Calculated properties

When YP5O14 (space group Pnma) is calculated with r2SCAN meta-GGA, the B0 is 72 GPa.
When orthorhombic Al2CaIr (space group Cmcm, #63) is calculated with r2SCAN meta-GGA, the L* value is 77, the a* value is 7, the b* coordinate in CIELAB colour space is 11 and the C* (CIELAB color) is 13.